Simulation summary

magnesium zirconium oxide Mg2Zr3O8 (P6_3mc, no. 186); SevenNet-l3i5 (machine-learned potential); heat of formation: -3.04 eV per atom
tetragonal SnO; DFT-r2SCAN (remark: doubtful: it includes the strain energy of another functional's geometry); heat of formation: -1.39 eV per atom; vs measured: formation enthalpy -285.8 kJ/mol (298 K)
intermetallic Mg3Nd3Y7Cr (P6_3/mmc, no. 194); DFT-PBE; heat of formation: 0.05 eV per atom
intermetallic CuSn2 (I4/mmm, no. 139); DFT-PBE; heat of formation: 0.09 eV per atom